DFT results

compound; symmetry; case; theory; result
C9H9N3O6; P-1; -; r²SCAN+rVV10; electron effective mass m_e* along the a direction 1.4 m₀
MnHfSb2; P-3m1; Sb-121 Moessbauer spectrometry; r2SCAN; "Sb isomer shift relative to InSb 1.18 mm/s; e²qQ for Sb -1.19 mm/s; principal EFG component V_zz at the Sb site 2.71 ×10²¹ V/m²; EFG asymmetry parameter η at the Sb site 0.00"
AgTmSi; P-62m; -; r2SCAN; "d_NN(Ag–Si) 2.65 Å; d_NN(Tm–Si) 2.91 Å"
Fe7H4P6O24; P-1; -; r²SCAN+U; "electron density-of-states effective mass 13 m₀; effective density of states in the conduction band at 300 K 1.1e+21 cm⁻³; energy separation to the next conduction band of the same spin 0.18 eV; absolute energy difference between the majority- and minority-spin conduction band edges 0.14 eV; hole density-of-states effective mass 18 m₀; effective density of states in the valence band at 300 K 2e+21 cm⁻³"
Ga4CuIr3La2; P-4m2; -; r2SCAN; ΔH_f -0.70 eV per atom
VPaPb2O6; P2_1/c; -; r2SCAN; net magnetization 0.00 μB/atom
Sc2Nb3C4; C2/m; -; r2SCAN; ΔH_f -0.74 eV per atom
LaPTe; P2_1/m; -; r²SCAN+rVV10; "ε′(633 nm) 11; absorptive part ε_2 of the complex permittivity for 633 nm light 6.1"
Ru2MoNb5; I4/mmm; -; r2SCAN; "abs(C_Q) for Ru 85.7 MHz; highest-frequency Ru NQR line 25.1 MHz"
Al2ZnRh; I-4m2; -; r2SCAN; "imaginary part of the dielectric constant due to interband transitions at 0.5 eV 23; imaginary part of the dielectric constant due to interband transitions at 0.75 eV 14; imaginary part of the dielectric constant due to interband transitions at 1 eV 8.5; imaginary part of the dielectric constant due to interband transitions at 1.25 eV 16; imaginary part of the dielectric constant due to interband transitions at 1.5 eV 17; imaginary part of the dielectric constant due to interband transitions at 2 eV 14"
Sr2CuPtO6; P21/c; -; r2SCAN; ΔH_f -1.63 eV per atom
AgRb2F5; P4/mmm; -; HSE06; "maximum absolute local magnetic moment on Ag (atomic-sphere integration) 0.92 Bohr magnetons; maximum absolute local magnetic moment on F (atomic-sphere integration) 0.18 Bohr magnetons"
SnPd2Sc2; R-3m; -; r2SCAN; ΔH_f -0.85 eV per atom
U3BiRb3Se8; R-3m; -; r²SCAN+rVV10; calculated band gap in the presence of spin-orbit coupling 0.00 eV
BaRh2P4O14; P-1; -; r2SCAN; "Bader volume averaged over Ba sites 24.5 Å³; Bader volume averaged over Rh sites 11.7 Å³; Bader volume averaged over P sites 2.9 Å³; Bader volume averaged over O sites 14.6 Å³"
Ir2Rh3V4; C2/m; -; r2SCAN; "V 3d orbital occupancy per atom 3.8; occupied V 3d band centre relative to E_F -2.10 eV; Rh 4d orbital occupancy per atom 8.2; occupied Rh 4d band centre relative to E_F -3.19 eV; Ir 5d orbital occupancy per atom 7.9; occupied Ir 5d band centre relative to E_F -3.56 eV"